Computed values

PBEsol gives the solute W on the (100) surface of Cu in Fm-3m (unreconstructed, with the step along [011], on the vicinal (9 -1 1) surface with terraces 11.4 Å wide, one W per 7.6 Å of step, with W as an adatom on the terrace) (remark: converged only to about 0.04 eV) a change in the work function from the clean surface's of -0.35 eV.